With r2SCAN meta-GGA, we obtain for molybdenum diffusion along the (11-23)[1-100] symmetric tilt grain boundary in hexagonal close-packed ruthenium (remark: this method missed its lab check; may depend on the cell's width) a migration barrier of the Mo interstitial or interstitialcy (along [11-2-2]) of 1.51 eV. Calculations on interphase-boundary diffusion of Mo along coincidence-matched Rh(111)/O-terminated α-quartz SiO2(0001) (near-coincidence 13:4 cell, rotated through 13.9°, SiO2 layer under -1.5% and -1.5% in-plane strain) with r2SCAN meta-GGA (remark: this method missed its lab check; an idealized interface; metastable, as the host can rebuild around the defect; not relaxed in its magnetic state) yield a migration barrier of the Mo interstitial or interstitialcy (along [-101]) of 1.87 eV and a migration barrier of the Mo interstitial or interstitialcy (along [1-21]) of 1.87 eV.